We ran HSE on palladium incorporated on the magnesium sublattice (Pd_Mg) in rocksalt magnesium oxide and found that its zero-phonon line for hole capture in charge state -1 is 4.26 eV, its relaxation energy E_rel (hole capture, initial charge -1) is 1.32 eV, its mean phonon energy Eph for capture of a hole by the -1 charge state is 73 meV, its lower bound on the Huang–Rhys factor S for hole capture in charge state -1 is 18.1, its classical activation barrier to radiationless hole capture at a centre of charge -1 is 1.64 eV and its vertical emission energy for radiative hole capture by the -1 state is 2.94 eV.